First-principles data

Zr2N2Se [P63/mmc] (at 8 GPa) was studied in HISS, where its volume per atom equals 14.4 Å³ per atom. Within MACE-MPA-0 (machine-learned potential), CsKNaSb [P-3m1] is found to have a VRH shear modulus G of 7.92 GPa, a Young's modulus (Voigt–Reuss–Hill average) of 19.53 GPa, an elastic constant C11 of 29.48 GPa, an elastic constant C12 of 9.69 GPa, an elastic constant C13 of 6.87 GPa and an elastic constant C33 of 13.33 GPa. Within HSE06, Lu6P3TeSe2 [C2/m] is found to have a ΔHf of -1.78 eV atom⁻¹. Fr2MoCuI6 [Fm-3m] was studied in EV93 (remark: not the ground state), where its reciprocal of the direction-averaged inverse hole effective mass equals 2.157 m₀ and its largest local magnetic moment (spin contribution) equals 2.564 Bohr magnetons. ordered Ba0.2Ca0.8Te [C2/m] was studied in MACE-MPA-0 (machine-learned potential), where its volume per atom equals 35.1 Å³ per atom. Within r2SCAN, Cs2CaMg2S4 [C2/m] is found to have a ⟨d⟩ from the Ca site to its 6 NNs of 2.918 Å. Sr2AgAuAsPO8 [Amm2] was studied in PBEsol, where its compression modulus equals 94 GPa. Within LDA, In5N2PAs2 [R3m] (+1.6% biaxial strain in the (0001) plane) is found to have a calculated band-gap energy of 0.00 eV. Sn3Ge2SiN8 [R3m] was studied in PBEsol (remark: doubtful: two programs disagree under PBEsol), where its ΔHf equals -0.04 eV atom⁻¹. Within LDA, ordered InAs0.8Sb0.2 [R3m] is found to have a ΔHf of -0.17 eV atom⁻¹. Within r2SCAN, AgInGeSe4 [I-4] (+1% uniaxial strain along [001]) is found to have a volume per atom of 26.8 Å³ per atom. Within r2SCAN, AlB4N5 [Imm2] is found to have a volume per atom of 6.7 Å³ per atom. Zr2As [I4/mmm] (at 16 GPa) was studied in r2SCAN, where its density of states within about 0.2 eV of the Fermi energy equals 0.500 states/eV per atom. ZrV2TaN4 [P2/m] was studied in SevenNet-0 (machine-learned potential), where its volume per atom equals 10.1 Å³ per atom. ordered Cu3Al0.5Ga0.5 [P-6m2] was studied in PBEsol, where its compression modulus equals 153 GPa. Cr3Si-type V3Au was studied in r2SCAN, where its frequency of the lowest Γ-point optical mode (negative values denote imaginary frequencies) equals 86.20 1/cm.